First-principles data

formula	case	theory	Ru(4d) character of the attached electron's orbital at the anion's equilibrium geometry [%]	N(2p) character of the attached electron's orbital at the anion's equilibrium geometry [%]	O(2p) character of the attached electron's orbital at the anion's equilibrium geometry [%]	Ru(5s) character of the attached electron's orbital at the anion's equilibrium geometry [%]	RMS radius of the excess-electron orbital in the relaxed anion [angstrom]
gaseous Ru(NH2)(hfac)(CO)2	name: amidodicarbonyl(hexafluoroacetylacetonato)ruthenium	ωB97M-V//ωB97X-D3(BJ)	50	33	6	5	1.7